First-principles data

We ran r²SCAN on niobium hydride (NbH$_{2}$) [#186] and found that its net moment is 0.00 μB/atom.
We ran r²SCAN, of the electrons alone, at long wavelengths on RbB2F7 [P1] and found that its birefringence is 0.013 and its refractive index is 1.338.
We ran r²SCAN, averaged at 300 K on GeTe$_{3}$I$_{2}$ [#166] and found that its mean hole mass is 0.80 mₑ.
When Ca3Tl [Fm-3m] is calculated with r²SCAN, the density is 4.13 g/cm³, the energy above competing phases is 150 meV/atom, the cohesive energy is 2.29 eV/atom and the states at Fermi level is 0.79 per eV per atom.
Measurements on NdNbO4 (C2/c) find a static permittivity of 19.6 (ceramic, microwave frequency). When neodymium niobium oxide (NdNbO$_{4}$) [#14] is calculated with r²SCAN, the static permittivity is 28.6.
We ran r²SCAN on the Re-Zn compound ReZn$_{6}$ [#225] and found that its net moment is 0.00 μB/atom.
When francium lead oxide (Fr$_{2}$Pb$_{2}$O$_{3}$) [#199] is calculated with r²SCAN+rVV10, the energy of formation is -1.38 eV/atom.
We ran r²SCAN+rVV10 on TaNI [#59] and found that its least plasma energy over polarisations is 0.39 eV, its share of sunlight that a flat surface absorbs is 58 %, its plasmonic quality −ε1/ε2 at 633 nm is 0.00 and its reflectance at 633 nm is 48 %.
When NH$_{4}$Na$_{2}$I$_{3}$ [#121] is calculated with r²SCAN+rVV10, the volume is 22.9 Å³/atom.
When lithium scandium aluminum germanide (Li$_{3}$Sc$_{3}$AlGe$_{2}$) [#189] is calculated with r²SCAN, the volume is 18.1 Å³/atom.
We ran Boltzmann equation in r²SCAN on BaB$_{2}$S$_{4}$ [#97] (temperature: 300) and found that its mean lattice thermal conductivity at 300 K by the Boltzmann equation in r2SCAN is 8.91 W/(m K).
When Na5CuOTe2 [P4mm] is calculated with r²SCAN (remark: without LO-TO splitting), the top optical phonon is 688 cm-1.